1. Y₂HfCo (space group Pnma): r²SCAN hyperbolic bandwidth 0.00 eV, mean imaginary part of the interband dielectric function from 800 to 2500 nm 35
2. ScInCl₄ (space group Pbcn): r2SCAN+rVV10 energy above hull (E_hull) 28 meV per atom, cohesive energy of the solid 4.00 eV atom⁻¹, calculated density 2.71 g/cm^3
3. Ga₅Sn (space group Immm): r²SCAN free-carrier plasma energy without interband screening 9.87 eV, smallest eigenvalue of the unscreened plasma frequency tensor 8.95 eV, energy of the lowest plasmon mode 13.70 eV, negative of the ratio of the real to the imaginary part of the permittivity at 633 nm 1.9, α_s (opaque sample) 10 %, daylight transmission at 10 nm thickness 10 %
4. NiMn(SeO₄)₂ (space group P3̄m1): r2SCAN+U shifted to the HSE06 gap long-wavelength refractive index 1.82, high-frequency dielectric constant 3.32, refractive index at 589 nm 1.85, optical birefringence (λ → ∞) 0.015, birefringence value (Δn) at λ = 589 nm 0.020, Abbe number V_d 36
5. NiPd₄Cu (space group P4/mmm): r²SCAN absorption cross section per unit volume of a small sphere in water from 400 to 700 nm 18 μm²/μm³, absorption cross section per unit volume of a small sphere in water from 700 to 1350 nm 3.3 μm²/μm³
6. LaMg₂Ga₂ (space group P4/mmm): r²SCAN real part ε_1 of the complex permittivity for 633 nm light -8.7, Im(ε) at 633 nm 14
7. K₂Ti(IO₃)₆ (space group R3̄): r²SCAN ab-plane effective electron mass 3.1 m_0, effective electron mass in the c direction 5.8 m_0
8. Fe₃Ni₁₂Cu (space group P4/mmm): r²SCAN N(E_F) 0.62 per eV per atom